Simulation summary

r2SCAN predicts that NbVTaCN2 (space group Amm2, orthorhombic) (SL with (m, n) = (2, 2)) has an avg. distance from V to its 6 NNs of 2.079 Å.
PBEsol gives Nb2VTaAs2P2 (space group Pmn2_1, orthorhombic) (SL with (m, n) = (2, 2)) an avg. distance from V to its 6 NNs of 2.467 Å.